Simulation summary

According to r2SCAN+rVV10, RbSO2Br (Pmmn) has a n(O 2p) per atom summed over filled states of 4.8 and a DOS-weighted average of E − E_VBM over occupied O 2p states of -4.21 eV.
According to r2SCAN, LaMn2As2 (I4/mmm) has a n(La 5d) per atom summed over filled states of 2.1, a n(La 4f) per atom summed over filled states of 0.2, a centre of gravity of the occupied La 4f states with respect to the Fermi energy of -2.27 eV, a n(Mn 3d) per atom summed over filled states of 5.6, a centre of gravity of the occupied Mn 3d states with respect to the Fermi energy of -3.62 eV and a n(As 4s) per atom summed over filled states of 1.6.
According to r2SCAN, Bi2(SO4)(TeO3)2 (C2/c) has a n(Te 5p) per atom summed over filled states of 1.9, a DOS-weighted average of E − E_VBM over occupied Te 5p states of -3.86 eV, a n(S 3p) per atom summed over filled states of 1.2, a DOS-weighted average of E − E_VBM over occupied S 3p states of -6.13 eV, a n(O 2p) per atom summed over filled states of 5.0 and a DOS-weighted average of E − E_VBM over occupied O 2p states of -2.59 eV.
At the r2SCAN level, Sr2PtAg3 (Cm) shows a n(Pt 5d) per atom summed over filled states of 9.5, a centre of gravity of the occupied Pt 5d states with respect to the Fermi energy of -2.27 eV, a n(Ag 4d) per atom summed over filled states of 9.9 and a centre of gravity of the occupied Ag 4d states with respect to the Fermi energy of -4.83 eV.
At the r2SCAN level, rhombohedral Rb2TlGa3F12 (R-3m) shows a n(Rb 4p) per atom summed over filled states of 6.0, a DOS-weighted average of E − E_VBM over occupied Rb 4p states of -8.49 eV, a n(Tl 6s) per atom summed over filled states of 1.8, a DOS-weighted average of E − E_VBM over occupied Tl 6s states of -1.46 eV, a n(Tl 6p) per atom summed over filled states of 0.4 and a DOS-weighted average of E − E_VBM over occupied Tl 6p states of -3.20 eV.
At the r2SCAN+rVV10 level, monoclinic GeSCl (Cm) shows a n(Ge 4s) per atom summed over filled states of 1.5, a DOS-weighted average of E − E_VBM over occupied Ge 4s states of -7.83 eV, a n(Ge 4p) per atom summed over filled states of 2.0, a n(S 3p) per atom summed over filled states of 4.4, a DOS-weighted average of E − E_VBM over occupied S 3p states of -2.98 eV and a n(Cl 3p) per atom summed over filled states of 5.3.
According to r2SCAN, KCu3Te2 (C2/m) has a n(Te 5p) per atom summed over filled states of 4.9 and a DOS-weighted average of E − E_VBM over occupied Te 5p states of -3.54 eV.
According to r2SCAN, hexagonal CrNiAs (P-62m) has a n(As 4p) per atom summed over filled states of 3.9 and a centre of gravity of the occupied As 4p states with respect to the Fermi energy of -4.87 eV.
According to r2SCAN+rVV10, monoclinic C14H8AsF8N3S (C2/c) has a n(As 4p) per atom summed over filled states of 0.9, a DOS-weighted average of E − E_VBM over occupied As 4p states of -7.10 eV, a n(N 2p) per atom summed over filled states of 3.4, a DOS-weighted average of E − E_VBM over occupied N 2p states of -3.71 eV, a n(S 3p) per atom summed over filled states of 2.6 and a DOS-weighted average of E − E_VBM over occupied S 3p states of -5.09 eV.
According to r2SCAN, Sr4Al6O12Te sodalite has a n(Al 3p) per atom summed over filled states of 0.7, a DOS-weighted average of E − E_VBM over occupied Al 3p states of -4.02 eV, a n(O 2p) per atom summed over filled states of 5.3, a DOS-weighted average of E − E_VBM over occupied O 2p states of -3.11 eV, a n(Te 5s) per atom summed over filled states of 1.9 and a DOS-weighted average of E − E_VBM over occupied Te 5s states of -8.56 eV.
According to r2SCAN, La2Pd4Ga3Bi (P-4m2) has a n(Ga 4s) per atom summed over filled states of 1.2, a centre of gravity of the occupied Ga 4s states with respect to the Fermi energy of -6.49 eV, a n(Ga 4p) per atom summed over filled states of 2.1, a centre of gravity of the occupied Ga 4p states with respect to the Fermi energy of -2.70 eV, a n(Bi 6s) per atom summed over filled states of 1.6 and a centre of gravity of the occupied Bi 6s states with respect to the Fermi energy of -11.45 eV.
At the r2SCAN level, monoclinic AgInF4 (C2/c) shows a n(Ag 4d) per atom summed over filled states of 10, a DOS-weighted average of E − E_VBM over occupied Ag 4d states of -0.57 eV, a n(In 5s) per atom summed over filled states of 0.4, a DOS-weighted average of E − E_VBM over occupied In 5s states of -6.71 eV, a n(In 5p) per atom summed over filled states of 0.5 and a DOS-weighted average of E − E_VBM over occupied In 5p states of -5.12 eV.